Calculated properties

twin boundary on the (10-15) plane of WC-structure WC / DFT (r2SCAN) (remark: a lower structure may exist) / r_min(C–C) 1.47 angstrom / shortest C–W separation 2.06 angstrom / r_min(W–W) 2.75 angstrom
Σ7 (321)[-111] symmetric tilt grain boundary in rock-salt TiC / DFT (r2SCAN) / min. C-C interatomic distance, d_min 1.38 angstrom / d_min(C-Ti) 1.97 angstrom / min. Ti-Ti interatomic distance, d_min 2.70 angstrom